Computed values

[PBE0-D3(BJ)//ωB97X-D3(BJ)] gaseous W(CO)4(thf), name: tetracarbonyl(tetrahydrofuran)tungsten (remark: not checked against measurements): vertical ionization potential = 7.29 eV, adiabatic ionization energy (AIE) = 7.12 eV, EA (vertical) = 0.79 eV, EA (adiabatic) = 1.15 eV, vertical photodetachment energy of the anion = 1.61 eV
[ωB97M-V//ωB97X-D3(BJ)] gaseous LaCl2(NHtBu), name: (tert-butylamido)dichlorolanthanum (remark: not checked against measurements): vertical ionization potential = 8.57 eV, first adiabatic ionization energy (cation relaxes to a rearranged structure) = 7.79 eV, EA (vertical) = 0.75 eV, EA (adiabatic) = 0.87 eV, vertical photodetachment energy of the anion = 0.97 eV